At the PET-OMAD-S (machine-learned potential) level, Be5Zn [P6/mmm, No. 191] (remark: without LO-TO splitting) shows an ω_max(Γ) of 847 cm-1.
At the MACE-MPA-0 (machine-learned potential) level, Sr2PbSnO6 [P4/mmm] (remark: without LO-TO splitting) shows an ω_max(Γ) of 713 cm-1.
According to DFT (PBEsol), GaAl2B3Sb6 [P3m1, No. 156] (remark: without LO-TO splitting) has an ω_max(Γ) of 553 cm-1.
According to PET-MAD-S 1.6 (machine-learned potential), ordered PbGe0.5Sn0.5 [R3m, No. 160] (remark: without LO-TO splitting) has an ω_max(Γ) of 182 cm-1.
According to BLYP, Na2CdSn [P6_3/mmc, No. 194] (remark: without LO-TO splitting) has an ω_max(Γ) of 155 cm-1.
At the PET-MAD-S 1.6 (machine-learned potential) level, K4PCl [P-6m2] (remark: without LO-TO splitting) shows an ω_max(Γ) of 204 cm-1.
At the DFT (PBEsol) level, GaAlP2 [Pmc21] (+2.4% uniaxial strain along [001], other dimensions held) (remark: without LO-TO splitting) shows an ω_max(Γ) of 423 cm-1.
At the DFT (PBE) level, GaAl2P2As [Imm2, No. 44] ([001], [100] shear strain component = +3%) (remark: without LO-TO splitting) shows an ω_max(Γ) of 430 cm-1.